Simulation summary

| formula | space group | case | theory | electron affinity [eV] | lab value |
|---|---|---|---|---|---|
| calcium orthoplumbate | #55 | (010) surface plane, 4.9 Å film | GGA-PBEsol | 3.19 | - |
| CaTlScN2 | R3m | (11-20) surface, 3.4 Å film | rev-vdW-DF2 | 2.40 | - |
| wurtzite ZnTe | P63mc | (10-10) surface, 7.5 Å film | PBE0@PBE | 2.92 | ZnTe (zincblende, F-43m): electron affinity = 3.53 eV (300 K) |
| YAgTe2 | P-421m | (100) surface, 17.3 Å film | GGA-PBEsol | 4.62 | - |